Calculated properties

1. HfPt3B in #221: mBEEF electronic DOS in a window of about ±0.2 eV centered on the Fermi energy 0.710 states/eV per atom
2. Ga3Al2N3P2 in #160, constrained to the Ga3Al2N3As2 lattice: HSE06 electronic DOS in a window of about ±0.2 eV centered on the Fermi energy 0.041 states/eV per atom
3. MoPt2Zn in #123, constrained to the MoRh2Zn lattice: rMS-RPBEl electronic DOS in a window of about ±0.2 eV centered on the Fermi energy 0.613 states/eV per atom, average band velocity magnitude at EF 4.194 10⁵ m/s
4. ZrPd5Ga in #123: SCAN+rVV10 electronic DOS in a window of about ±0.2 eV centered on the Fermi energy 0.160 states/eV per atom
5. Pd3Ag in #221, ε_biax = -0.75% in the (001) plane: LDA electronic DOS in a window of about ±0.2 eV centered on the Fermi energy 1.060 states/eV per atom
6. Ta4GaC2P in #187: PBEsol electronic DOS in a window of about ±0.2 eV centered on the Fermi energy 0.325 states/eV per atom, arithmetic mean of the Voigt and Reuss shear moduli 132.6 GPa, isotropic Young's modulus in the Voigt–Reuss–Hill (VRH) scheme 332.6 GPa, elastic stiffness constant C11 371.5 GPa, elastic stiffness constant C12 109.8 GPa, elastic stiffness constant C13 184.1 GPa
7. Hf2C in #136: SCAN electronic DOS in a window of about ±0.2 eV centered on the Fermi energy 0.537 states/eV per atom
8. CdGeBi2 in #122: r2SCAN electronic DOS in a window of about ±0.2 eV centered on the Fermi energy 0.071 states/eV per atom
9. AuAs in P-3m1, on the lattice of PtAs: SCAN electronic DOS in a window of about ±0.2 eV centered on the Fermi energy 0.355 states/eV per atom, average band velocity magnitude at EF 8.751 10⁵ m/s
10. TaAl5 in #123: rMS-RPBEl electronic DOS in a window of about ±0.2 eV centered on the Fermi energy 0.571 states/eV per atom
11. TiRh3 in #221: LDA electronic DOS in a window of about ±0.2 eV centered on the Fermi energy 0.957 states/eV per atom, average band velocity magnitude at EF 3.968 10⁵ m/s
12. hexagonal Mn3Ge, ε_biax = +2.4% in the (0001) plane: LDA (VWN) electronic DOS in a window of about ±0.2 eV centered on the Fermi energy 1.037 states/eV per atom, spin polarisation near the Fermi level -15.91 %, maximum site-projected spin moment 2.976 μ_B; vs experimental value: unstrained Mn3Ge (D0_19, P63/mmc): ordered moment 2.4 μB (for Mn, 77 K, composition Mn3.4Ge)
13. B4N2PAs in #160: TM electronic DOS in a window of about ±0.2 eV centered on the Fermi energy 0.035 states/eV per atom
14. AlB2-type ScZn2: optB88-vdW electronic DOS in a window of about ±0.2 eV centered on the Fermi energy 0.714 states/eV per atom, average band velocity magnitude at EF 4.566 10⁵ m/s
15. BaCaSr4In2O2 in I4/mmm, +2.25% shear strain between [001] and [100]: r2SCAN electronic DOS in a window of about ±0.2 eV centered on the Fermi energy 0.729 states/eV per atom, E(ε) − E(0) 1.583 meV atom⁻¹, shear stress 0.800 GPa
16. TiMo2RuN4 in P-3m1: r2SCAN electronic DOS in a window of about ±0.2 eV centered on the Fermi energy 0.648 states/eV per atom